- InAl₂BAs₄ (112̄0) surface [R3m, #160], t_film = 7.9 Å: PBEsol EA 4.19 eV
- W₃Se₅Te [Cm, #8]: rev-vdW-DF2 heat of formation -0.46 eV atom⁻¹
- AuCu3-type YSn₃: PBEsol V/N 25.0 Å³ per atom
- Sc6Ru4Ir [Imm2]: PBEsol B0 133 GPa
- Pd₃Cu₃Sn₂ [Pmmm, #47]: HISS calculated band gap 0.00 eV
- Co₂Pt₂Cu₃ [R3m, #160]: r²SCAN cell parameter a 2.643 Å, unit-cell edge length c 44.46 Å
- BaCaRuAlO₆ [F4̄3m, #216]: r²SCAN (remark: not the ground state) Debye characteristic temperature from elastic data 635.4 K
- SrAgIn₂Sn (100) surface [I4mm, #107], t_film = 4.6 Å: WC work function Φ 3.97 eV
- Mg₂NiO₃ (112̄0) surface [P3̄m1, #164], t_film = 4.5 Å: PBEsol+SOC maximum atom-resolved spin moment 1.172 Bohr magnetons, largest single-atom μ_orb (magnitude) 0.164 Bohr magnetons
- rock salt titanium nitride, point defect Pd_Ti, sublattice concentration 1/27: HISS D(E) averaged from about 0.4 eV below to about 0.4 eV above EF 0.233 states/eV per atom
- VCo₂NiSi₅ (112̄0) surface [P3m1, #156], t_film = 5.6 Å: HSE06 (remark: doubtful: the cells may differ in a second way, such as a distortion that only some of them made, so their differences needn't come from the stated change) D(E) averaged from about 0.2 eV below to about 0.2 eV above EF 0.378 states/eV per atom
- Y₃Mn₃S₈ [R3̄m, #166]: r²SCAN (remark: not the ground state) D(E) averaged from about 0.4 eV below to about 0.4 eV above EF 0.175 states/eV per atom, spin polarisation in the vicinity of the Fermi level 99.94 %, maximum atom-resolved spin moment 4.357 Bohr magnetons